formula	symmetry	case	theory	remark	work function Φ [eV]
PtNi2 (100)	Immm	film thickness 4.0 Å	PBE	-	4.76
PdAs2	Pa-3	(001) surface, 9.0 Å film	PBEsol	-	4.92
HfSeTe	Cm	freestanding sheet, 1 monolayer	LDA	doubtful	5.02
Sn4Ge3 (001)	C2/m	film thickness 6.2 Å	PBE	-	4.06